| Compound | Case | Method | Remark | Result |
|---|---|---|---|---|
| single Ge_Al defect 5.4 Å beneath the Al-terminated Al₃Ti(110) surface | - | r2SCAN+rVV10 on rescaled rev-vdW-DF2 geometries | the same calculation in rev-vdW-DF2 missed its lab check on pure metals | substitution energy E_sub (Ge on the Al site, elemental solid reference states) -0.05 eV |
| single Si_Al defect 5.8 Å beneath the Al-terminated RuAl(100) surface | - | RPBE on rescaled rev-vdW-DF2 geometries | the same calculation in rev-vdW-DF2 missed its lab check on pure metals | substitution energy E_sub (Si on the Al site, elemental solid reference states) -0.36 eV |
| one gallium atom incorporated on the cobalt sublattice of CoSi₂ at 3.8 Å below the silicon-terminated (111) face | - | RPBE on rescaled rev-vdW-DF2 geometries | the same calculation in rev-vdW-DF2 missed its lab check on pure metals; the thin clean slab is slightly more stable with its upper planes slid | formation energy of substitutional Ga on the Co site relative to GaH₃(g) − 3/2 H₂(g) and ferromagnetic Co(s) 1.13 eV |
| one gallium atom incorporated on the molybdenum sublattice of Mo₃Si at 4.1 Å below the silicon-terminated (110) face | - | r2SCAN+rVV10 on rescaled rev-vdW-DF2 geometries | the same calculation in rev-vdW-DF2 missed its lab check on pure metals | Ga-on-Mo defect formation energy E_f (chemical potentials: gas-phase GaH₃ − 3/2 H₂ for Ga, elemental solid for Mo) -0.03 eV |
| one boron atom incorporated on the niobium sublattice of NbSi₂ at 4.1 Å below the silicon-terminated (101̄2) face | B relaxes off the site | r2SCAN+rVV10 on rescaled rev-vdW-DF2 geometries | the same calculation in rev-vdW-DF2 missed its lab check on pure metals; metastable, as the impurity lies lower away from the site | B-on-Nb defect formation energy E_f (chemical potentials: gas-phase BH₃ − 3/2 H₂ for B, elemental solid for Nb) 4.22 eV |
| Na on Ru's site in amorphous Ru50Ta50 | mean over sites | RPBE on r2SCAN geometries | not checked against measurements; a learned potential made the glass; only 2 sites gave a value | substitution energy relative to bulk Na and bulk Ru 3.25 eV |
| In in place of one Ru atom 4.6 Å below the Ru(10-10) surface | - | r2SCAN+rVV10 on rescaled rev-vdW-DF2 geometries | the same calculation in rev-vdW-DF2 missed its lab check on pure metals | In-on-Ru defect formation energy E_f (chemical potentials: gas-phase InH₃ − 3/2 H₂ for In, elemental solid for Ru) -1.07 eV |
| Si substituting for one Co atom at a depth of 3.0 Å in Co/Si-terminated CoSi(100) | - | r2SCAN+rVV10 on rescaled rev-vdW-DF2 geometries | the same calculation in rev-vdW-DF2 missed its lab check on pure metals; the slab may have a lower magnetic state; the clean slab may be magnetic; metastable, as a structure with a displaced host atom lies lower | substitution energy of Si for Co relative to solid Si and ferromagnetic bulk Co 2.04 eV |